We ran GGA-PBEsol on InCd$_2$CuSe$_4$(010) surface (Cm) (t$_{film}$ = 6.3 Å) and found that its ionization potential is 4.9 eV.
When W$_2$Ti(100) surface (I4/mmm) (t$_{film}$ = 11.0 Å) is calculated with HSE12s, the work function is 3.9 eV.
We ran rVV10 on an iodine-for-selenium substitution (ISe) (next to 3 Sn) in Sn$_3$TaS$_4$Se$_4$ (P2/m) (1 in every 8 substituted) and found that its substitution energy is -0.3 eV.
When the (010) surface of CsVO3 (Pbcm) (6.1 Å film) is calculated with r²SCAN, the electron affinity is 2.8 eV.
We ran LDA on a film, in (110) orientation, of LiCl (about 12 Å thick, with sodium in place of the outermost lithium) and found that its electron affinity is 2.1 eV.
When IrLi$_2$I$_3$Br$_3$ (P1) is calculated with vdW-DF2, the density of states within about 0.4 eV of the Fermi level is 0.785 states/eV per atom and the energy of mixing from Li2IrBr6 and Li2IrI6 in the P-31m structure is -0.72 meV/atom.
We ran GGA-PBEsol on Cu$_4$Pd$_4$Mn(100) surface (I4/mmm) (t$_{film}$ = 7.9 Å) and found that its net magnetic moment is 0.5 μB per atom.
Measurements on Gd2O3 (Ia-3) find a band gap of 5.3 eV (approximate). We ran BEEF-vdW on hexagonal Gd$_2$O$_3$ and found that its computed widest gap near the Fermi level is 3.058 eV and its computed gap between filled and empty levels is 3.058 eV.
We ran OFR2 on Cr$_5$MgSe$_8$ (F$\bar{4}$3m) (remark: doubtful: the average over energy may be far from the value at the Fermi level itself, and can even change the other way) and found that its density of states within about 0.4 eV of the Fermi level is 0.294 states/eV per atom.
When PtRbCsC$_2$(11$\bar{2}$0) surface (P3m1) (t$_{film}$ = 8.2 Å) is calculated with MACE-MPA-0 (machine-learned potential), the surface energy is 0.3 J/m².
When a free-standing 2D crystal of ordered YOBr$_{0.5}$I$_{0.5}$ (P4mm) (1 layer thick) is calculated with MS0 (remark: doubtful), the ionization potential is 6.4 eV.
We ran r²SCAN on a neutral missing gallium atom (VGa) (next to 4 P) in Ga$_4$NP$_2$Sb (Pmm2) (supercell size: 32 atoms) and found that its density of states within about 0.4 eV of the Fermi level is 0.164 states/eV per atom.